Formula & Space group & Theory & Elastic Debye temperature [K] \\
\hline
RbTlIn$_2$I$_3$Cl & Pm, no. 6 & HSE & 94.09 \\
MgHg$_3$SeTe$_3$ & Pmm2, no. 25 & GGA-PBEsol & 146.9 \\
ZrSnSiGeO8 & I-4m2 & rigid-ion Morse (force field) & 546.3 \\
Ti₂NbWCu₂ & P4mm & PET-OMat-S (machine-learned potential) & 334.5 \\
CsNa$_4$LiBi$_2$ & P3m1, no. 156 & GGA-PBEsol & 126.5 \\
Mg$_2$SnSiAs$_4$ & I$\bar{4}$, no. 82 & GGA-PBEsol & 276.6 \\
BeOsSi & I4mm, no. 107 & SG4 & 627.2 \\
NbRhAs & Pnma, no. 62 & r²SCAN & 364.2 \\
Ba$_2$HgO$_2$Br$_2$ & C2/m, no. 12 & GGA-PBEsol & 179.4 \\
InGaWO6 & P-421m & GGA-PBEsol & 496.5 \\
Ti$_5$In & Cmmm, no. 65 & GGA-PBEsol & 362.2 \\
CsNaPo & P4/nmm, no. 129 & GGA-PBEsol & 115.5 \\